First-principles data

r2SCAN gives interstitial hydrogen near the interface between amorphous Al₂O₃ and the underlying amorphous SiO₂ (3.6 Å into the amorphous SiO2 from interface 1, bonded to 1 O at charge +1, bonded to 1 Si at charge -1) (remark: one site in one model; a metastable level in HSE06; its depth differs with its charge; the same calculation in HSE06 missed its lab check) an ε(0/-1) − E_VBM, a-Al₂O₃ of 1.48 eV.